compound  system  method  remark  +1/0 trap level above the valence band edge of 4H-SiC [eV]  0/-1 trap level above the valence band edge of 4H-SiC [eV]
H interstitial near the interface of SiO2 on both c-plane faces of 4H-SiC (model no. 3)  4.7 Å into the 4H-SiC from interface 2, the C face, (000-1), of 4H-SiC against SiO2, bonded to 1 C at charge +1, bonded to 3 Si at charge -1  HISS  one site in one model; a metastable level in HSE06; the same calculation in HSE06 missed its lab check  2.75  1.59